formula  symmetry  method  remark  result
orthorhombic Ni₂B (dinickel boride)  Fddd, orthorhombic  DFT-r2SCAN  -  elastic constant (C44) 97.0 GPa; elastic constant (C55) 106 GPa; elastic constant (C66) 111 GPa
KMnSb  P4/nmm  r²SCAN+rVV10  -  elastic constant (C11) 65.5 GPa; elastic constant (C12) 6.2 GPa; elastic constant (C13) 17.5 GPa; elastic constant (C33) 42.4 GPa; elastic constant (C44) 11.9 GPa; elastic constant (C66) 23.9 GPa
hexagonal Eu₅Bi₃  P6₃/mcm, hexagonal  r²SCAN+rVV10  -  elastic constant (C11) 81.0 GPa; elastic constant (C12) 26.5 GPa; elastic constant (C13) 16.6 GPa; elastic constant (C33) 49.3 GPa; elastic constant (C44) 22.7 GPa
cubic HfNb₃C₄  Pm3̄m, cubic  DFT-r2SCAN  -  elastic constant (C11) 640 GPa; elastic constant (C12) 123 GPa; elastic constant (C44) 185 GPa
hexagonal Ba₂La₃Si₇  P6̄2m, hexagonal  DFT-r2SCAN  -  elastic constant (C11) 111 GPa; elastic constant (C12) 38.2 GPa; elastic constant (C13) 40.6 GPa; elastic constant (C33) 75.0 GPa; elastic constant (C44) 33.8 GPa
cubic NiAlCr₄S₈  F4̄3m, cubic  DFT-r2SCAN  -  elastic constant (C11) 156 GPa; elastic constant (C12) 64.7 GPa; elastic constant (C44) 51.6 GPa
monoclinic Ba₃Sn₂P₄  P2₁/c, monoclinic  r²SCAN+rVV10  -  elastic constant (C11) 82.0 GPa; elastic constant (C12) 29.9 GPa; elastic constant (C13) 29.4 GPa; elastic constant (C22) 70.5 GPa; elastic constant (C23) 30.1 GPa; elastic constant (C33) 60.0 GPa
CuCr2O6  P-1  r²SCAN+U  -  elastic constant (C11) 188 GPa; elastic constant (C12) 17.6 GPa; elastic constant (C13) 69.9 GPa; elastic constant (C22) 81.6 GPa; elastic constant (C23) 26.9 GPa; elastic constant (C33) 89.5 GPa
SnO2  Pbcn  DFT-r2SCAN  -  elastic constant (C11) 245 GPa; elastic constant (C12) 160 GPa; elastic constant (C13) 147 GPa; elastic constant (C22) 301 GPa; elastic constant (C23) 127 GPa; elastic constant (C33) 358 GPa
monoclinic Zr₂Ni₆Cu  C2/m, monoclinic  DFT-r2SCAN  -  elastic constant (C46) 10.9 GPa
monoclinic Sc₂HfTiP₄  P2/m, monoclinic  DFT-r2SCAN  -  elastic constant (C11) 223 GPa; elastic constant (C12) 60.2 GPa; elastic constant (C13) 82.2 GPa; elastic constant (C22) 224 GPa; elastic constant (C23) 82.4 GPa; elastic constant (C33) 203 GPa
monoclinic BaPdO(AsO₄)  C2/c, monoclinic  DFT-r2SCAN  -  elastic constant (C11) 77.2 GPa; elastic constant (C12) 32.8 GPa; elastic constant (C13) 32.3 GPa; elastic constant (C22) 162 GPa; elastic constant (C23) 58.9 GPa; elastic constant (C33) 205 GPa
Mg7(HPO4)4(PO4)2  P-1  DFT-r2SCAN  -  elastic constant (C11) 225 GPa; elastic constant (C12) 63.5 GPa; elastic constant (C13) 52.4 GPa; elastic constant (C22) 201 GPa; elastic constant (C23) 70.3 GPa; elastic constant (C33) 167 GPa
ZrGa2Al3  C2/c  DFT-r2SCAN  elastically unstable  elastic constant (C44) -0.6 GPa; elastic constant (C55) 67.5 GPa; elastic constant (C66) 67.1 GPa; elastic constant (C15) -5.2 GPa; elastic constant (C25) 5.5 GPa; elastic constant (C35) 7.9 GPa
La2GaGe2  C2/m  DFT-r2SCAN  -  elastic constant (C44) 69.4 GPa; elastic constant (C55) 32.7 GPa; elastic constant (C66) 34.0 GPa; elastic constant (C15) -14.0 GPa; elastic constant (C25) 5.8 GPa; elastic constant (C35) -6.3 GPa
rhombohedral Li₇TaO₆  R3, rhombohedral  DFT-r2SCAN  -  elastic constant (C15) 11.4 GPa